Computed values

cluster of 2 gold atoms on the tungsten (110) surface with half a monolayer of oxygen ordered (2×1) in threefold hollow sites, most stable structure that is 3D or stands on the surface by r2SCAN+rVV10 => minimum intra-cluster Au-Au bond length 2.50 angstrom, minimum distance to surface W atoms 2.70 angstrom, cluster net charge from Bader analysis -0.53 e, cluster-projected net spin moment, Hirshfeld scheme 0.0 μB, cluster–support adhesion energy, E_adh (gas-phase cluster fixed in the adsorbed geometry as reference, positive for binding) 3.16 eV